[HSE06 on r2SCAN geometries] indium gallium oxide (amorphous, 1 In per 1 Ga), O atom (bonded to 2 In and 1 Ga; 3.12 Å from the defect) at interstitial H (charge -1; as H on metal; nearest metals Ga at 1.7 Å, In at 2.0 Å, Ga at 3.3 Å, In at 3.3 Å and In at 3.4 Å) (remark: such values missed their lab check; a learned potential made the glass; usually not the lowest form at this charge): ¹⁷O quadrupole coupling C_Q (eQV_zz/h) = -5.43 MHz
[LAK on r2SCAN geometries] amorphous InGaZnO4, O atom (bonded to 1 In, 1 Ga and 1 Zn; 3.75 Å from the defect) at interstitial H (charge -1; as a hydroxyl; nearest metals Zn at 2.4 Å, Zn at 2.5 Å, Zn at 2.6 Å, In at 2.6 Å and Ga at 2.8 Å) (remark: such values missed their lab check; a learned potential made the glass; it may ionize in a larger cell; metals trap two of the electrons, and in HSE06 such forms are almost never as stable as charge +1; the sign means little, as η is near 1): ¹⁷O quadrupole coupling C_Q (eQV_zz/h) = -4.78 MHz
[LAK on r2SCAN geometries] gallium zinc oxide (amorphous, 1 Ga per 2 Zn), O atom (bonded to 2 Ga and 1 Zn at 1.82 to 1.95 Å), defect-free, quenched sample 2 (remark: such values missed their lab check; a learned potential made the glass): ¹⁷O quadrupole coupling C_Q (eQV_zz/h) = 4.63 MHz
[r²SCAN] indium zinc oxide (amorphous, 1 In per 3 Zn), O atom (bonded to 2 In and 2 Zn; 2.65 Å from the defect) at interstitial H (charge -1; as H on metal; nearest metals Zn at 1.6 Å, Zn at 1.9 Å, In at 2.9 Å, Zn at 3.0 Å and Zn at 3.0 Å) (remark: such values missed their lab check; a learned potential made the glass; usually not the lowest form at this charge): ¹⁷O quadrupole coupling C_Q (eQV_zz/h) = 2.84 MHz, quadrupolar asymmetry parameter ηQ = 0.52
[LAK on r2SCAN geometries] In-Ga-Zn oxide (amorphous, 4:1:1 metal atomic ratio), O atom (bonded to 2 In, 1 Ga and 1 Zn at 1.93 to 2.26 Å), defect-free, quenched sample 3 (remark: such values missed their lab check; a learned potential made the glass): ¹⁷O quadrupole coupling C_Q (eQV_zz/h) = 2.84 MHz
[r²SCAN] In-Ga-Zn oxide (amorphous, 1:4:1 metal atomic ratio), O atom (bonded to 3 Ga; 3.67 Å from the defect) at interstitial H (charge -1; as a hydroxyl; nearest metals Ga at 2.4 Å, Ga at 2.4 Å, Ga at 2.4 Å, Ga at 2.5 Å and Ga at 2.8 Å) (remark: such values missed their lab check; a learned potential made the glass; it may ionize in a larger cell; metals trap two of the electrons, and in HSE06 such forms are almost never as stable as charge +1): ¹⁷O quadrupole coupling C_Q (eQV_zz/h) = 5.43 MHz, quadrupolar asymmetry parameter ηQ = 0.40
[r²SCAN] amorphous In-Ga-Zn oxide (In:Ga:Zn = 2:1:1), O atom (bonded to 3 In and 1 Zn; 3.15 Å from the defect) at an O vacancy (charge +2; the missing O was bonded to 1 In and 2 Ga; nearest metals In at 2.1 Å, Ga at 2.6 Å, Ga at 2.7 Å, Zn at 3.2 Å and In at 3.3 Å) (remark: such values missed their lab check; a learned potential made the glass; the sign means little, as η is near 1): ¹⁷O quadrupole coupling C_Q (eQV_zz/h) = -2.98 MHz, quadrupolar asymmetry parameter ηQ = 0.98
[r2SCAN with semicore states] In-Ga-Zn oxide (amorphous, 4:2:3 metal atomic ratio), O atom (bonded to 1 In, 1 Ga and 2 Zn at 1.96 to 2.13 Å), defect-free, quenched sample 6 (remark: such values missed their lab check; a learned potential made the glass): ¹⁷O quadrupole coupling C_Q (eQV_zz/h) = 1.88 MHz